## rhombohedral LaGaO3 (R-3c)
r2SCAN meta-GGA results
lattice thermal conductivity in r2SCAN at 300 K in the best direction: 4.02 W/(m K)

## Pr2Ti2O5S2 (I4/mmm)
r²SCANh results
formation energy: -3.2 eV/atom

## SSbSc2 (No. 62)
r²SCAN+rVV10 results
bulk modulus: 85 GPa

## AgCdAlTe3 (Cm)
r²SCAN+rVV10 results
lattice thermal conductivity in its best direction at 300 K by the Boltzmann equation in r2SCAN: 2.04 W/(m K)
rise in the lattice thermal conductivity in r2SCAN with dispersion forces at 300 K with one isotope of each element: 0.52 %